compound, symmetry, case, functional, remark, net spin moment [μB per atom]
Mn3Sn, "Fm-3m, No. 225", -, DFT-r2SCAN, not the ground state, 2.75
UNi2In, Fm-3m, "(110) surface, 4.5 Å film", DFT-r2SCAN, -, 0.74
Rb2RhF6, "P-3m1, No. 164", -, DFT-r2SCAN, -, 0.11
CePd2Si2, "I4/mmm, No. 139", -, DFT-r2SCAN, -, 0.16
KCrS2, "P-3m1, No. 164", "(10-10) facet, 6.2 Å film", DFT-r2SCAN, -, 0.75
TiVO4, "Pmma, No. 51", "(100) facet, 5.7 Å film", DFT-r2SCAN, -, 0.17
EuTl3, "Pm-3m, No. 221", -, EV93, -, 1.79
Ni3Cu, "C2/m, No. 12", "(010) facet, 4.9 Å film", DFT-r2SCAN, -, 0.54